{"compound": "β-Si3N4", "system": "Sb substitutional on N (Sb_N), charge -1, spin 1/2, on the N site with 3 Si at a mean 1.74 Å, about Cs symmetry, nucleus: N with 3 Si at 1.71 to 1.73 Å, 4.51 Å from the atom with the most spin, mean of 2 alike", "method": "hybrid DFT (HSE06)", "remark": "this charge is never the stable one", "principal ¹⁴N hyperfine value (smallest in size) [MHz]": 4.54, "principal ¹⁴N hyperfine value (middle in size) [MHz]": 4.62, "principal ¹⁴N hyperfine value (largest in size) [MHz]": 5.54, "core-polarization part of the isotropic ¹⁴N hyperfine coupling [MHz]": -0.14}
{"compound": "hexagonal GaN", "system": "Ga-on-N antisite (Ga_N), charge +1, spin 3/2, about C3v symmetry, nucleus: N with 4 Ga at 1.92 to 1.96 Å, 3.26 Å from the atom with the most spin, mean of 9 alike", "method": "hybrid DFT (HSE06)", "principal ¹⁴N hyperfine value (smallest in size) [MHz]": 3.97, "principal ¹⁴N hyperfine value (middle in size) [MHz]": 3.98, "principal ¹⁴N hyperfine value (largest in size) [MHz]": 7.85, "core-polarization part of the isotropic ¹⁴N hyperfine coupling [MHz]": -1.14}
{"compound": "sinoite (Si2N2O)", "system": "vacancy–N defect pair (V_O–N_O), charge +2, spin 1/2, about Cs symmetry, nucleus: N with 2 Si at 1.68 Å, part of the defect and with the most spin", "method": "hybrid DFT (HSE06)", "principal ¹⁴N hyperfine value (smallest in size) [MHz]": -10.1, "principal ¹⁴N hyperfine value (middle in size) [MHz]": -11.6, "principal ¹⁴N hyperfine value (largest in size) [MHz]": 102, "core-polarization part of the isotropic ¹⁴N hyperfine coupling [MHz]": -37.2}
{"compound": "wurtzite AlN", "space_group": "P63mc", "system": "Si on N's site, charge +1, spin 1, about Cs symmetry, nucleus: N with 4 Al at 1.86 to 1.90 Å, 3.04 Å from the atom with the most spin, mean of 2 alike", "method": "hybrid DFT (HSE06)", "principal ¹⁴N hyperfine value (smallest in size) [MHz]": 5.84, "principal ¹⁴N hyperfine value (middle in size) [MHz]": 5.90, "principal ¹⁴N hyperfine value (largest in size) [MHz]": 12.6, "core-polarization part of the isotropic ¹⁴N hyperfine coupling [MHz]": -2.06}